When tetragonal Mg$_{2}$Hg$_{2}$Sr in I4/mmm, No. 139 is calculated with PBEsol+D3(BJ), the density of states within about 0.2 eV of the Fermi level is 0.547 states/eV per atom.
We ran GGA-PBEsol on orthorhombic Cd$_{3}$MgTe$_{4}$ in Pmm2, No. 25 (sheared by +3.6% between the [001] and [010] axes) and found that its calculated smallest direct gap is 0.950 eV.
When orthorhombic Al$_{3}$PAs$_{2}$ in Imm2, No. 44 (+3% biaxial strain parallel to (001)) is calculated with GFN1-xTB (tight binding), the energy relative to the unstrained cell is 9.562 meV/atom and the mean in-plane stress, positive in tension is 2.264 GPa.
When L21 MnFe2Ga in Fm-3m is calculated with GGA-PBEsol (remark: not the ground state), the net magnetic moment is 0.51 μB per atom.
When In2Ga4AsP3Sb2 in C2 is calculated with HSE06, the volume is 25.2 Å³ per atom.
When TeO2 (paratellurite, P41212) is measured, the density is 5.9 g/cm³ (single crystal, 293 K). When TeO2 in Pmc21 is calculated with HSE06+D3, the density is 5.668 g/cm³, the mean distance to the nearest neighbour is 1.863 Å, the lattice constant a is 5.328 Å, the lattice constant b is 4.367 Å, the lattice constant c is 8.039 Å and the mean distance from the Te site to its 3 nearest neighbours is 1.895 Å.
We ran GGA-PBEsol on cubic BiInNb$_{6}$ in Pm$\bar{3}$, No. 200 and found that its lowest optical phonon at the zone centre (negative if imaginary) is 80.98 cm⁻¹.
When orthorhombic Al$_{4}$Sn$_{3}$InLa$_{2}$ in Amm2, No. 38 is calculated with rMS-RPBEl, the calculated band gap is 0.00 eV.